Simulation summary

[r²SCAN] Zr10Co5Ir4CuSn2Bi8 (P-4, No. 81): bulk modulus B = 131 GPa
[r²SCAN] BeSeO4 (I-4, No. 82): bulk modulus B = 34 GPa
[r²SCAN] NaGeB3 (Pnnm, No. 58): bulk modulus B = 100 GPa
[r²SCAN] NiGe (P6/mmm, No. 191): bulk modulus B = 152 GPa
[r2SCAN+rVV10] Rb7GaP8O24 (P1, No. 1): bulk modulus B = 30 GPa
[LDA] Ti2V2W3Zn (P4/mmm, No. 123): bulk modulus B = 208 GPa
[r²SCAN] CrFeB4 (Pmmn, No. 59): bulk modulus B = 271 GPa
[r²SCAN] BaY2S4 (Pnma, No. 62): bulk modulus B = 64 GPa